{"formula": "otherwise adsorbate-free GaN(10-10) surface", "case": "reaction N2H4(g) + H* → N2H3* + H2(g) (exchange with a surface group; the molecule's H atom bonds to the surface group's H atom, and the rest of the molecule stays on the surface) at a surface Ga atom, 1.32 nm² surface cell", "xc": "r2SCAN+rVV10", "zero-point correction to the activation barrier (from the adsorbed state) [eV]": -0.18, "zero-point correction to the transition-state energy (relative to the separated reactants) [eV]": -0.10, "zero-point correction to the adsorption energy before reaction [eV]": 0.08, "zero-point correction to the reaction energy (from the separated reactants to the separated products) [eV]": -0.15}
{"formula": "unsupported (100) nanosheet comprising 6 cationic layers of orthorhombic Pca21-ZrO2", "case": "c-axis polarization, 1 H2O added to each side of the slab, in-plane cell area 26 Å²", "xc": "LDA on r2SCAN+rVV10 geometries", "remark": "the same calculation in r2SCAN+rVV10 missed its lab check", "surface energy (mean of both faces, relative to the crystal and free H2O at 0 K) [J/m2]": 0.27, "energy change from the bare film (per H2O taken up, negative if favorable) [eV]": -2.353}
{"formula": "α-cristobalite SiO2(101) surface with 4.9 Si-CH3 groups per nm²", "case": "N atom (in C4H12N2Sn, which has no bond to the surface; bonded to 2 C and Sn; one of 2 alike) of reacted Sn(NMe2)4 (split into C7H21N3Sn (with CH3 from the slab, with no bond to the surface) and C2H6N (on Si)), adsorbate coverage of 0.61 per nm²", "xc": "PBEsol ΔSCF on r2SCAN+rVV10 geometries", "remark": "not checked against measurements; other products may be lower", "core-level N 1s binding-energy shift (relative to N bonded to 2 C and Sn in gaseous Sn(NMe2)4) [eV]": -1.38}
{"formula": "gaseous OsBr", "case": "name: osmium monobromide", "xc": "binary-encounter-Bethe (BEB) theory on Hartree-Fock orbitals with an ωB97M-V threshold", "remark": "not checked against measurements; its ionization threshold is unsure; Hartree-Fock's electronic state may differ from DFT's", "electron-impact ionization rate coefficient (Maxwellian electrons, kT = 2 eV) [m³/s]": 5.1e-16, "electron-impact ionization rate coefficient (Maxwellian electrons, kT = 3 eV) [m³/s]": 3.6e-15, "electron-impact ionization rate coefficient (Maxwellian electrons, kT = 5 eV) [m³/s]": 2e-14, "electron-impact ionization rate coefficient (Maxwellian electrons, kT = 10 eV) [m³/s]": 8.6e-14}
{"formula": "(001)Si/SiO2 structure", "case": "added N atom (bonded to 2 H at 1.01 Å and 1 Si at 1.71 Å; 2.7 Å into the amorphous SiO2 from the interface) at a Si dangling bond (backed by three O) with added NH2 (charge 0; 2.7 Å into the amorphous SiO2 from the interface) in a stack", "xc": "PBEsol ΔSCF on HSE06 geometries", "remark": "atoms' shifts narrowly missed their lab check; one small model of the interface", "core-level N 1s binding energy (from the valence band maximum of Si, calibrated to one measured line) [eV]": 399.08}
{"formula": "amorphous multicomponent oxide with In, Ga and Zn cations in a mole ratio of 1:1:2", "case": "36 Zn atoms, no defects, quench #5", "xc": "r²SCAN", "remark": "such values missed their lab check; a learned potential made the glass", "mean size of the quadrupole coupling C_Q of ⁶⁷Zn (over all) [MHz]": 21.8, "mean size of the quadrupole coupling C_Q of ⁶⁷Zn (over the 31 bonded to 4 O) [MHz]": 21.4, "mean size of the quadrupole coupling C_Q of ⁶⁷Zn (over the 4 bonded to 5 O) [MHz]": 17.0}
{"formula": "a-InGaZnO4", "case": "O atom (bonded to 2 In, 1 Ga and 1 Zn; 3.33 Å from the defect) at interstitial H (charge -1; as a hydroxyl; nearest metals Ga at 2.6 Å, Zn at 2.6 Å, Zn at 2.8 Å, In at 2.9 Å and In at 3.1 Å)", "xc": "LAK on r2SCAN geometries", "remark": "such values missed their lab check; a learned potential made the glass; metals trap two of the electrons, and in HSE06 such forms are almost never as stable as charge +1", "quadrupole coupling C_Q of ¹⁷O [MHz]": 3.02}
{"formula": "3C-SiC (F-43m) with Ga on 1.56% of the C sites (7.6×10²⁰ cm⁻³)", "case": "periodic array of neutral dopants, at the undoped r2SCAN lattice, no spin-orbit coupling", "xc": "LAK on r2SCAN geometries", "remark": "not checked against measurements", "shift on doping of the lowest level into which the conduction band edge splits (minority spin) [eV]": -0.093, "spectral weight of the lowest level into which the conduction band edge splits (minority spin) [%]": 32, "shift on doping of the second-lowest level into which the conduction band edge splits (minority spin) [eV]": 0.054, "spectral weight of the second-lowest level into which the conduction band edge splits (minority spin) [%]": 66}